| formula | space group | theory | result |
|---|---|---|---|
| Ag$_{4}$Ga$_{3}$Sr$_{2}$Zn | P$\bar{4}$m2 | DFT (r2SCAN) | imaginary part of the interband dielectric function at 3 eV 4.1; imaginary part of the interband dielectric function at 5 eV 4.3 |
| C$_{9}$H$_{8}$N$_{2}$O$_{6}$ | P$\bar{1}$ | r²SCAN+rVV10 | bandgap pressure coefficient α$_{P}$ -87.2 meV/GPa; calculated bandgap volume deformation potential α$_{V}$ 1.17 eV; calculated V(∂E$_{g}$^dir/∂V) 1.02 eV; bulk modulus under hydrostatic loading 13.4 GPa |
| As$_{2}$C$_{3}$Ti$_{5}$ | R$\bar{3}$m | DFT (r2SCAN) | worst-axis ρ$_{0λ}$ 15.1 ×10⁻¹⁶ Ω m² |
| LaYIn | P63/mmc | DFT (r2SCAN) | μ_La 0.37 μB; μ_Y 0.20 μB; μ_In -0.07 μB |